First-principles data

According to r2SCAN+rVV10 shifted to the HSE06 gap, AgGa5Te8 (C2) has a refractive index at long wavelengths of 3.12, an electronic permittivity of 9.73, a refractive index at 589 nm of 3.82, a birefringence at long wavelengths of 0.058, a birefringence at 589 nm of 0.051 and an onset of direct absorption at 1 per μm of 1.55 eV.
At the r2SCAN level, the La-Mg-Pd-Ga compound LaMgPd4Ga2 (R-3m) shows an electrons per atom (filled shells, Ga 4s) of 1.2, a band centre from the Fermi level (filled shells, Ga 4s) of -6.89 eV, an electrons per atom (filled shells, Ga 4p) of 2.3 and a band centre from the Fermi level (filled shells, Ga 4p) of -3.14 eV.
According to r2SCAN, the Er-Mg-Sn compound ErMgSn (I4/mmm) has a plasma frequency of 3.09 eV, a rms Fermi velocity of 5.38 ×10⁵ m/s, a resistivity times mean free path of 29.0 ×10⁻¹⁶ Ω m², a lowest plasma frequency of 2.15 eV, a highest plasma frequency of 3.46 eV and a resistivity times mean free path along best axis of 23.4 ×10⁻¹⁶ Ω m².
According to r2SCAN+U, Ti2OF5 (P3221) has a field gradient Vzz (Ti) of -6.98 ×10²¹ V/m², a field gradient's asymmetry (Ti) of 0.98, a quadrupole coupling size (Ti) of 41.7 MHz, a highest NQR line (Ti) of 8.01 MHz, a field gradient Vzz (O) of -1.58 ×10²¹ V/m² and a field gradient's asymmetry (O) of 0.83.